Crystal  Space group  Case  Method  Remark  Result
monoclinic HfO2  P2_1/c  C(O)-W(Hf) pair  r²SCAN  some electrons of C_O–W_Hf(-4) may be the host's own; C_O–W_Hf can rearrange into a lower defect  transition level above valence band (-3/-4) 4.71 eV
Bi2GeO5  Cmc21  interstitial H  DD-RSH-CAM  -  transition level above valence band (+1/-1) 3.88 eV; transition level below conduction band (+1/-1) 1.01 eV